a thermal average over PBEsol's bands (fitted to HSE06's, with spin-orbit coupling) predicts that TlAgI2 (space group I4/mcm) (carriers: electrons) has an n-type conductivity effective mass from HSE06 bands of 0.498 m₀.
r2SCAN's bands fitted to HSE06's (with spin-orbit coupling) predicts that KBiTeSe (space group R3m) (temperature: 900, bands: hse06, carriers: holes, doping: 19) has a HSE06+SOC band gap of the bands used of 1.02 eV.
r2SCAN+rVV10, from the Fermi surface predicts that LuBiSe2 (space group R-3m) has an average plasma frequency of 3.83 eV.
r2SCAN+rVV10 gives CsTlGe2Te4 (space group P2_1/c) a formation energy from the elements of -0.40 eV per atom.